Simulation summary

crystal	symmetry	functional	result
LaBiNb2O8	C2	r2SCAN+rVV10	density 6.91 g/cc; signed distance to the hull of all other phases (positive above) 57 meV/atom; crystal binding energy relative to isolated atoms 6.45 eV/atom
LuHfAu4	P4/mmm	r²SCAN	density 16.63 g/cc; crystal binding energy relative to isolated atoms 4.83 eV/atom; DOS at EF 0.224 per eV per atom
CaThAl4C4	P-3m1	r²SCAN	density 5.34 g/cc; signed distance to the hull of all other phases (positive above) 15 meV/atom; crystal binding energy relative to isolated atoms 5.65 eV/atom; DOS at EF 0.14 per eV per atom
BaCd5Zn2	Immm	r²SCAN	density 7.26 g/cc; signed distance to the hull of all other phases (positive above) 37 meV/atom; crystal binding energy relative to isolated atoms 1.50 eV/atom; DOS at EF 0.44 per eV per atom
La2SnSbTe2	P-4m2	r²SCAN	density 6.76 g/cc; signed distance to the hull of all other phases (positive above) 44 meV/atom; crystal binding energy relative to isolated atoms 4.41 eV/atom; DOS at EF 0.49 per eV per atom
Cu2CdB2O6	P21/c	r²SCAN	density 4.88 g/cc; signed distance to the hull of all other phases (positive above) 31 meV/atom; crystal binding energy relative to isolated atoms 5.17 eV/atom
MoCu4Be7	P3m1	r²SCAN	density 5.89 g/cc; signed distance to the hull of all other phases (positive above) 148 meV/atom; crystal binding energy relative to isolated atoms 4.01 eV/atom; DOS at EF 0.42 per eV per atom
ZnC2	P-6m2	r2SCAN+rVV10	density 4.51 g/cc; signed distance to the hull of all other phases (positive above) 40 meV/atom; crystal binding energy relative to isolated atoms 5.66 eV/atom; DOS at EF 0.09 per eV per atom
RbBr3	R-3m	r²SCAN	density 3.83 g/cc; signed distance to the hull of all other phases (positive above) 35 meV/atom; crystal binding energy relative to isolated atoms 2.21 eV/atom
HoAu4	I4/m	r²SCAN	density 16.72 g/cc; signed distance to the hull of all other phases (positive above) -17 meV/atom; DOS at EF 0.29 per eV per atom
PbNb3S6	P63/mcm	r²SCAN	density 5.12 g/cc; signed distance to the hull of all other phases (positive above) -52 meV/atom; crystal binding energy relative to isolated atoms 5.22 eV/atom; DOS at EF 0.30 per eV per atom
MgHfB4	Immm	r²SCAN	density 6.97 g/cc; crystal binding energy relative to isolated atoms 6.04 eV/atom; DOS at EF 0.193 per eV per atom